Computed values

zinc blende ZnS by PBEsol => density 4.213 g/cm³, mean distance to the nearest neighbour 2.319 Å, lattice constant a 5.356 Å, shortest distance from Zn to another atom 2.319 Å [observed: density = 4.088 g/cm³ (cubic, single crystal, 298 K), a = 5.41 Å (cubic, 300 K)]